Mg3Cd3Zn2O8 (space group C2/m), neutral Cd-on-Zn antisite, 32-atom cell, from the pure elements
functional: HSE06
E_form: 1.05 eV

TaRuSi (space group Pnma), neutral Ta vacancy, 24-atom cell, from the pure elements
functional: r2SCAN
E_form: 3.48 eV

LaRh2P2 (space group P4/nmm), neutral vacancy on the La sublattice (VLa), 40-atom cell, from the pure elements
functional: PBEsol
remark: doubtful: it relaxed to a cell whose proportions differ from the given one's by over 8%
E_form: 5.12 eV

Cu7Al (space group Fm-3m), neutral Cu-on-Al antisite, 32-atom cell, Cu-rich
functional: r2SCAN
E_form: 0.08 eV

W3VS7Te (space group P3m1), neutral vacancy on the S sublattice (v_S) (site 4 of 7), 36-atom cell, from the pure elements
functional: HSE06+D3(BJ)
remark: doubtful: it includes the strain energy of another functional's geometry
E_form: 4.20 eV

TiMoCN (space group P3), neutral N vacancy, 36-atom cell, from the pure elements
functional: PET-OMAD-S (machine-learned potential)
E_form: 2.04 eV

Fe2Pt9Zn (space group P4/mmm), neutral Fe-on-Pt antisite (site 1 of 4), 48-atom cell, from the pure elements
functional: PBEsol
E_form: 0.17 eV

Cs4HCl2Br (space group P2/m), neutral vacancy on the Cs sublattice (VCs) (next to 2 Br, 3 Cl and 1 H), 32-atom cell, from the pure elements
functional: HSE06
remark: doubtful: it includes the strain energy of another functional's geometry
E_form: 3.60 eV

NaH3O2 (space group Pbca), neutral vacancy on the O sublattice (VO) (3-fold site), 48-atom cell, from the pure elements
functional: LDA
remark: doubtful: it includes the strain energy of another functional's geometry
E_form: 4.51 eV

Ca2AuCu3Ge4 (space group P-4m2), neutral Cu-on-Ge antisite (CuGe) (site 3 of 3), 30-atom cell, from the pure elements
functional: r2SCAN
E_form: 1.21 eV

LuPd2Si2 (space group I4/mmm), neutral native Pd interstitial (Pd_i), 25-atom cell, from the pure elements
functional: HSE06
remark: doubtful: it includes the strain energy of another functional's geometry
E_form: 1.27 eV

InGa3Al3N7 (space group R3m), neutral N vacancy (site 4 of 7), 42-atom cell, from the pure elements
functional: r2SCAN
E_form: 5.34 eV